DFT results

SevenNet-l3i5 (machine-learned potential) predicts that AgCu2ZrSe4 (I-42m) has a stiffness matrix element C44 of 15.30 GPa, a ν (Hill average) of 0.400, a longitudinal sound velocity vl (polycrystalline) of 3.534 km/s, a polycrystalline shear wave velocity of 1.444 km/s and a θD from elastic constants of 166.9 K.
PET-OMat-S (machine-learned potential) gives Ga2Al5Bi7 (R3m) a stiffness matrix element C44 of 18.42 GPa, a ν (Hill average) of 0.264, a longitudinal sound velocity vl (polycrystalline) of 3.272 km/s, a polycrystalline shear wave velocity of 1.854 km/s and a θD from elastic constants of 190.1 K.
PET-OMat-S (machine-learned potential) gives SrMgIn2Ga2 (P-3m1) a stiffness matrix element C44 of 15.21 GPa, a ν (Hill average) of 0.338, a longitudinal sound velocity vl (polycrystalline) of 3.128 km/s, a polycrystalline shear wave velocity of 1.547 km/s and a θD from elastic constants of 177.2 K.
SevenNet-0 (machine-learned potential) predicts that La5As4Bi (I4/mmm) has a stiffness matrix element C44 of 16.63 GPa, a ν (Hill average) of 0.313, a longitudinal sound velocity vl (polycrystalline) of 3.805 km/s, a polycrystalline shear wave velocity of 1.987 km/s and a θD from elastic constants of 210.4 K.
MACE-MPA-0+D3(BJ) (machine-learned potential) predicts that AlGa4AgSe8 (P-42m) (constrained to the AgIn4AlSe8 lattice) has a stiffness matrix element C44 of 17.84 GPa, a ν (Hill average) of 0.162, a longitudinal sound velocity vl (polycrystalline) of 2.934 km/s, a polycrystalline shear wave velocity of 1.864 km/s and a θD from elastic constants of 201.9 K.
PET-MAD-S 1.6 (machine-learned potential) gives MgRaPH (P3m1) a stiffness matrix element C44 of 21.35 GPa, a ν (Hill average) of 0.308, a longitudinal sound velocity vl (polycrystalline) of 3.679 km/s, a polycrystalline shear wave velocity of 1.936 km/s and a θD from elastic constants of 224.8 K.
MACE-MPA-0 (machine-learned potential) predicts that Ga4Si3GeO14 (R-3m) has a stiffness matrix element C44 of 137.0 GPa, a ν (Hill average) of 0.279, a longitudinal sound velocity vl (polycrystalline) of 8.316 km/s, a polycrystalline shear wave velocity of 4.602 km/s and a θD from elastic constants of 725.5 K.
SevenNet-l3i5 (machine-learned potential) gives Ni2TiZrSi2 (P-4m2) a stiffness matrix element C44 of 40.59 GPa, a ν (Hill average) of 0.369, a longitudinal sound velocity vl (polycrystalline) of 6.321 km/s, a polycrystalline shear wave velocity of 2.882 km/s and a θD from elastic constants of 388.1 K.
PET-OMat-S+D3(BJ) (machine-learned potential) gives WAl2O6 (P-31m) a stiffness matrix element C44 of 216.5 GPa, a ν (Hill average) of 0.221, a longitudinal sound velocity vl (polycrystalline) of 8.543 km/s, a polycrystalline shear wave velocity of 5.110 km/s and a θD from elastic constants of 794.2 K.
PBEsol+D3(BJ) gives K3SeF (Pm-3m) (constrained to the K3TeF lattice) a stiffness matrix element C44 of 11.61 GPa, a ν (Hill average) of 0.196, a longitudinal sound velocity vl (polycrystalline) of 3.821 km/s, a polycrystalline shear wave velocity of 2.349 km/s and a θD from elastic constants of 258.5 K.
PET-OMat-S (machine-learned potential) gives GaRuZr4 (P4/mcc) a stiffness matrix element C44 of 35.51 GPa, a ν (Hill average) of 0.390, a longitudinal sound velocity vl (polycrystalline) of 4.269 km/s, a polycrystalline shear wave velocity of 1.812 km/s and a θD from elastic constants of 223.4 K.
PBEsol gives SnPb4S3Se2 (I4/mmm) a stiffness matrix element C44 of 17.27 GPa, a ν (Hill average) of 0.273, a longitudinal sound velocity vl (polycrystalline) of 3.597 km/s, a polycrystalline shear wave velocity of 2.011 km/s and a θD from elastic constants of 223.8 K.
PET-OMAD-S (machine-learned potential) gives Bi4Ga4CdSe (R3m) a stiffness matrix element C44 of 14.23 GPa, a ν (Hill average) of 0.327, a longitudinal sound velocity vl (polycrystalline) of 3.011 km/s, a polycrystalline shear wave velocity of 1.527 km/s and a θD from elastic constants of 162.2 K.
rVV10 predicts that Heusler AlRu2Ti (Fm-3m) has a stiffness matrix element C44 of 93.25 GPa, a ν (Hill average) of 0.306, a longitudinal sound velocity vl (polycrystalline) of 6.402 km/s, a polycrystalline shear wave velocity of 3.385 km/s and a θD from elastic constants of 463.8 K.
GFN1-xTB (tight binding) gives GaAl3P3Bi (R3m) a stiffness matrix element C44 of 22.35 GPa, a ν (Hill average) of 0.309, a longitudinal sound velocity vl (polycrystalline) of 4.902 km/s, a polycrystalline shear wave velocity of 2.579 km/s and a θD from elastic constants of 293.9 K.
SevenNet-0 (machine-learned potential) gives Fe3MnLa2As4 (P-4m2) (remark: not the ground state) a stiffness matrix element C44 of 28.38 GPa, a ν (Hill average) of 0.364, a longitudinal sound velocity vl (polycrystalline) of 3.963 km/s, a polycrystalline shear wave velocity of 1.830 km/s and a θD from elastic constants of 236.3 K.
PET-OMat-S (machine-learned potential) gives Ni2Ir5Fe2Si (P4/mmm) a stiffness matrix element C44 of 142.1 GPa, a ν (Hill average) of 0.280, a longitudinal sound velocity vl (polycrystalline) of 4.801 km/s, a polycrystalline shear wave velocity of 2.654 km/s and a θD from elastic constants of 373.9 K.
HSE06 predicts that AlFeRuTa (F-43m) has a stiffness matrix element C44 of 170.9 GPa, a ν (Hill average) of 0.231, a longitudinal sound velocity vl (polycrystalline) of 6.486 km/s, a polycrystalline shear wave velocity of 3.836 km/s and a θD from elastic constants of 530.3 K.
PET-OMat-S (machine-learned potential) predicts that Zn2Au2Pb3P4 (P-3m1) has a stiffness matrix element C44 of 26.25 GPa, a ν (Hill average) of 0.335, a longitudinal sound velocity vl (polycrystalline) of 3.345 km/s, a polycrystalline shear wave velocity of 1.665 km/s and a θD from elastic constants of 197.9 K.
SevenNet-l3i5 (machine-learned potential) predicts that Mn5Ge3 (I4/mcm) has a stiffness matrix element C44 of 29.88 GPa, a ν (Hill average) of 0.227, a longitudinal sound velocity vl (polycrystalline) of 3.770 km/s, a polycrystalline shear wave velocity of 2.242 km/s and a θD from elastic constants of 312.5 K.
MACE-MPA-0 (machine-learned potential) predicts that Cd7S5SeTe (R3m) has a stiffness matrix element C44 of 26.31 GPa, a ν (Hill average) of 0.326, a longitudinal sound velocity vl (polycrystalline) of 3.914 km/s, a polycrystalline shear wave velocity of 1.990 km/s and a θD from elastic constants of 235.9 K.
EAM (force field) gives AlW6Ta (P4/mmm) a stiffness matrix element C44 of 119.2 GPa, a ν (Hill average) of 0.294, a longitudinal sound velocity vl (polycrystalline) of 4.805 km/s, a polycrystalline shear wave velocity of 2.593 km/s and a θD from elastic constants of 338.7 K.
SevenNet-0 (machine-learned potential) gives AlIrSrO6 (P-31c) a stiffness matrix element C44 of 30.21 GPa, a ν (Hill average) of 0.336, a longitudinal sound velocity vl (polycrystalline) of 4.692 km/s, a polycrystalline shear wave velocity of 2.332 km/s and a θD from elastic constants of 327.1 K.
PET-OMat-S+D3(BJ) (machine-learned potential) predicts that CuAsSeTe (R-3m) has a stiffness matrix element C44 of 15.07 GPa and a ν (Hill average) of 0.325.